First-principles data

transition-state theory on rev-vdW-DF2//r²SCAN+rVV10 gives MoO2Cl2 adsorbed on a full inhibitor layer of butanal (bound by butanal → C4H7O* + ½ H2; 4.0 per nm²), less one molecule per cell, on bare (110) face of tungsten (at a gas pressure of 10 Pa, in a 1.48 nm² simulation cell) (remark: not checked against measurements; with estimated vibrations) a log10 of the equilibrium site occupancy (fraction of sites) by the intact molecule at 400 °C, neglecting reactions of 0.0.

transition-state theory on rev-vdW-DF2//r²SCAN+rVV10 gives MoOCl4 adsorbed on a-SiO2 with a Si-CH3 coverage of 4.1 nm⁻² (at a gas pressure of 10 Pa, in a 1.45 nm² simulation cell) (remark: not checked against measurements; one patch of a glass that a learned potential made; the slab may have a lower form) a log10 of the equilibrium site occupancy (fraction of sites) by the intact molecule at 250 °C, neglecting reactions of -8.8.